* Sr2MgH6 [P-3m1], element: H, temperature: 600, vacancies: 2: PET-MAD corrected by r²SCAN, by classical dynamics log₁₀ of the hydrogen self-diffusion coefficient (or its upper limit) from molecular dynamics with a DFT-corrected interatomic potential at 600 K with 2% of H sites vacant -5.72 cm²/s, logarithm of the hydrogen ion conductivity (or its upper limit) at 600 K with 2% vacancies on the hydrogen sublattice -0.31 log₁₀ of S/cm, H diffusion activation energy Ea (2% of H sites vacant, MD with a DFT-corrected MLIP) 0.20 eV